cubic BaTaO3 (Pm-3m), (111) plane strained biaxially by +3%; PET-OMAD-S (machine-learned potential); volume: 14 Å3/atom
orthorhombic NaLaSn2O6 (Amm2); DFT-PBEsol; volume: 13 Å3/atom